| crystal | case | functional | remark | solution energy (taking up NH3 and giving off H2O) [eV per N] |
|---|---|---|---|---|
| T-phase (P42/nmc) HfO2 (101) film with 6 layers of metal ions and vacuum on both sides | indexed on a 3.6 × 3.6 × 5.2 Å cell, with 2 H2O taken up on each face, doped with 2 N for O and 1 O vacancy per 45 Å² cell, dopants in the outermost cation layer at the face with the lower vacuum level before doping | r²SCAN on r²SCAN+rVV10 geometries | not checked against measurements; the doped film is only metastable | 1.479 |